Within HSE06, TiAg2In4 (P4/mmm) is found to have an electronic density of states near the Fermi level (within about 0.2 eV) of 0.332 states/eV per atom.
Within SCAN, zinc-blende NiN is found to have an electronic density of states near the Fermi level (within about 0.2 eV) of 0.868 states/eV per atom and a ⟨vF⟩ of 5.121 10⁵ m/s.
Pd3TeS3Se2 (P3m1) (on the lattice of Pt3TeS3Se2) was studied in r2SCAN+D3(BJ), where its electronic density of states near the Fermi level (within about 0.2 eV) equals 0.319 states/eV per atom.
Within HSE06, AgCuO2 (Pmmm, no. 47) (remark: doubtful: the run may have ended in a false, metastable or unconverged electronic or spin state) is found to have an electronic density of states near the Fermi level (within about 0.2 eV) of 0.343 states/eV per atom and a ⟨vF⟩ of 3.247 10⁵ m/s.
Ta2Ti (I4/mmm, no. 139) was studied in LDA (VWN), where its electronic density of states near the Fermi level (within about 0.2 eV) equals 1.841 states/eV per atom and its ⟨vF⟩ equals 3.308 10⁵ m/s.
Within OFR2, Sc2Al3Ge (R-3m, no. 166) is found to have an electronic density of states near the Fermi level (within about 0.2 eV) of 0.351 states/eV per atom.
Ca2Au3Ga (Cm, no. 8) was studied in r2SCAN+SOC, where its electronic density of states near the Fermi level (within about 0.2 eV) equals 0.517 states/eV per atom.
SrPtSi3 (I4mm) was studied in PBEsol+SOC, where its electronic density of states near the Fermi level (within about 0.2 eV) equals 0.294 states/eV per atom.